With r2SCAN, we obtain for the O-O pair (interstitial O) in Mo [Im-3m] (108-site supercell) (remark: not checked against measurements; the interaction reaches far, so further shells and periodic images may matter; only an order of magnitude, with no vibrational entropy) a log10 of the equilibrium pairing constant (the pairs' concentration over the product of the lone atoms', all per host atom, in dilute solution at 100 °C) of 12.7 and a log10 of the equilibrium pairing constant (the pairs' concentration over the product of the lone atoms', all per host atom, in dilute solution at 400 °C) of 7.1.